formula  case  functional  remark  result
low-density a-InGaZnO<sub>4</sub> (ρ = 5.53 g/cm³)  O atom (bonded to 3 In and 1 Zn; 2.27 Å from the defect) at an O vacancy (charge +2; the missing O was bonded to 2 In, 1 Ga and 1 Zn; nearest metals Ga at 2.0 Å, Zn at 2.0 Å, In at 2.2 Å, In at 2.7 Å and In at 2.8 Å)  LAK on r2SCAN geometries  such values missed their lab check; a learned potential made the glass  ¹⁷O NMR quadrupolar coupling parameter C_Q 2.05 MHz
amorphous In-Ga-Zn oxide (In:Ga:Zn = 3:1:2)  O atom (bonded to 3 Ga; 3.58 Å from the defect) at an O vacancy holding one H (charge -1; as H on metal; the missing O was bonded to 2 In and 2 Zn; nearest metals In at 1.3 Å, In at 1.7 Å, In at 2.8 Å, Zn at 3.8 Å and Ga at 3.8 Å)  r2SCAN meta-GGA  such values missed their lab check; a learned potential made the glass; metals trap two of the electrons, and in HSE06 such forms are almost never as stable as charge +1  ¹⁷O NMR quadrupolar coupling parameter C_Q 5.89 MHz; electric field gradient asymmetry parameter 0.21